{"formula": "VCrB2", "sg": "Amm2", "case": "substitutional Mo on the vanadium site, 1 out of 7", "xc": "HSE06", "substitution energy E_sub [eV]": 1.2}
{"formula": "V2NbMoS8", "sg": "Imm2", "case": "Hf substituting for V, 1 in 4", "xc": "HSE06+D3(BJ)", "remark": "doubtful: it includes the strain energy of another functional's geometry", "substitution energy E_sub [eV]": -1.1}
{"formula": "Si4C3Ge", "sg": "Pmn21", "case": "substitutional B on the C site (site 1 of 3), 1 out of 12", "xc": "PET-OMAD-S (machine-learned potential)", "substitution energy E_sub [eV]": 0.3}
{"formula": "LaNi6Ge4", "sg": "P-6m2", "case": "substitutional As on the Ge site (9-fold site), 1 out of 12", "xc": "PBEsol", "substitution energy E_sub [eV]": 0.0}